DFT results

Crystal	System	Functional	Remark	Result
fluorinated m-HfO₂(1̄11) with 18.3 F/nm²	ligand transfer F* + AlCl(CH3)2 → Cl* + AlF(CH3)2, which hands Cl to a top Hf atom (originally bonded to 5 F and 3 O; already with 2 Cl in place of as many F; already 2.8 Å from its original site), 1.31 nm² supercell	HSE06-D3(BJ)//r²SCAN+rVV10	not checked against measurements; the starting surface has a lower form; the surface is metastable, as it has a lower form	adsorption energy before reaction (negative if bound) -1.39 eV; reaction energy (from the separated reactants to the separated products) -0.11 eV; reaction energy (from the separated reactants to the adsorbed products, before desorption) -1.71 eV; desorption energy of the gaseous product 1.60 eV
2×1-reconstructed Si(001) with rebonded SB steps, otherwise H-terminated	reaction NH3(g) → NH2* + H* (dissociative adsorption) at the two atoms of the upper terrace's last dimer (bare Si and bare Si), 4.73 nm² supercell	RPBE//r²SCAN+rVV10	not checked against measurements	adsorption energy before reaction (negative if bound) -0.84 eV; reaction energy (from the separated reactants to the product) -1.82 eV